At the DFT-r2SCAN level, Mg2TiIn3S8 (R-3m) shows a largest on-site spin moment of 0.851 Bohr magnetons.
According to mTASK, HoNa3Cl6 (P21/c) has a largest on-site spin moment of 3.905 Bohr magnetons.